DFT results

the elementary step SiHCl3* → SiHCl2* + Cl* on the Si-terminated ZrSi2(021) surface, axes c < a < b was studied in rev-vdW-DF2 (remark: the saddle is mainly another motion than the bond's breaking), where its Si–Cl distance in the transition state, breaking bond equals 2.09 Å, its magnitude of the TS imaginary frequency with the slab atoms held fixed equals 84 cm^-1, its net QTAIM charge on the adsorbate in the transition state equals -0.23 e and its ZPE correction to the forward barrier equals -0.02 eV.

the elementary step SiCl4* → SiCl3* + Cl* on δ-phase Ni2Si(100) in the b < a < c axis setting (Ni termination) with O pre-adsorbed at 7.6 per nm² (1.05 nm² cell) was studied in rev-vdW-DF2 (remark: the layer has a lower arrangement that the search missed; the surface itself rearranges; counts from the reactant's rearranged layer; may include a further rebuilding of the surface), where its Si–Cl distance in the transition state, breaking bond equals 2.18 Å, its magnitude of the TS imaginary frequency with the slab atoms held fixed equals 59 cm^-1, its net QTAIM charge on the adsorbate in the transition state equals -0.02 e and its ZPE correction to the forward barrier equals -0.02 eV.

Within rev-vdW-DF2, the Mo3Si(110) surface reaction Si2Cl6* → SiCl2SiCl3* + Cl* (Si-terminated slab, 8.9 at./nm² of preadsorbed Si) (1.35 nm² cell) (remark: the saddle is mainly another motion than the bond's breaking) is found to have a Si–Cl distance in the transition state, breaking bond of 2.15 Å, a magnitude of the TS imaginary frequency with the slab atoms held fixed of 56 cm^-1, a net QTAIM charge on the adsorbate in the transition state of -0.35 e and a ZPE correction to the forward barrier of -0.02 eV.

the reaction SiHCl3* → SiHCl2* + Cl* on Si-terminated C54-TiSi2(111) precovered with 10.3 Cl per nm² (1.36 nm² cell) was studied in rev-vdW-DF2 (remark: the layer has a lower arrangement that the search missed; the surface itself rearranges; counts from the reactant's rearranged layer; the top may be too high, as its layer is in a higher form than the reactant's; may include a further rebuilding of the surface), where its Si–Cl distance in the transition state, breaking bond equals 2.40 Å, its magnitude of the TS imaginary frequency with the slab atoms held fixed equals 126 cm^-1, its net QTAIM charge on the adsorbate in the transition state equals -0.28 e and its ZPE correction to the forward barrier equals -0.02 eV.

Within rev-vdW-DF2, the cyclo[C(CH2CH3)(SiCl2)CHCHCHCH]* → cyclo[C(CH2CH3)(SiCl)CHCHCHCH]* + Cl* step on NiSi(010) (mixed Ni/Si termination, axes b < a < c) (remark: the saddle has no imaginary mode on a rigid slab) is found to have a Si–Cl distance in the transition state, breaking bond of 2.69 Å, a net QTAIM charge on the adsorbate in the transition state of -1.57 e and a ZPE correction to the forward barrier of -0.02 eV.